Within PBEsol, MnCoPt (space group I4mm, No. 107) is found to have a formation enthalpy of -0.02 eV per atom.

A sheet of SnSe was studied in LDA, where its formation enthalpy equals -0.31 eV per atom.

Within PBE+U, Sr₃ZnV₂O₉ (space group P3̄m1, No. 164) is found to have a formation enthalpy of -2.75 eV per atom.

Experimentally, WO3 (P21/c) has a formation enthalpy of -201.45 kcal/mol (298 K, yellow form). Within SCAN, WO3 (space group P-421m) (remark: doubtful: it includes the strain energy of another functional's geometry) is found to have a formation enthalpy of -2.28 eV per atom.

Within rev-vdW-DF2, LuSBr (space group Pmmn, No. 59) is found to have a formation enthalpy of -2.21 eV per atom.

Within PBEsol, CdZnSSe (space group P3m1, No. 156) is found to have a formation enthalpy of -0.62 eV per atom.

Pb₂HfZrO₆ (space group P4/mmm, No. 123) was studied in PBE (remark: doubtful: it includes the strain energy of another functional's geometry), where its formation enthalpy equals -2.49 eV per atom.

Within PBEsol, Al₃NAsSb (space group P3m1, No. 156) is found to have a formation enthalpy of -0.19 eV per atom.

Hg₆TeS₂Se₃ (space group C2, No. 5) was studied in PBEsol, where its formation enthalpy equals -0.17 eV per atom.

NiAuSi₄ (space group P4/mmm, No. 123) was studied in PBE, where its formation enthalpy equals -0.01 eV per atom.

LaScAl2O6 (space group R32) was studied in LAK (remark: doubtful: it includes the strain energy of another functional's geometry), where its formation enthalpy equals -3.52 eV per atom.

Within SCAN, CsKPdF6 (space group F-43m) is found to have a formation enthalpy of -2.31 eV per atom.

Within MACE-MPA-0 (machine-learned potential), TaSbS₅ (space group P2/m, No. 10) is found to have a formation enthalpy of -0.23 eV per atom.

ZnIn₂GeO₆ (space group P6̄m2, No. 187) was studied in PBEsol, where its formation enthalpy equals -1.49 eV per atom.

Within WC, Li2Ta2P3Cl3 (space group Amm2) is found to have a formation enthalpy of -0.76 eV per atom.

lead zirconium oxide (space group Pnma, No. 62) was studied in r2SCAN, where its formation enthalpy equals -2.76 eV per atom.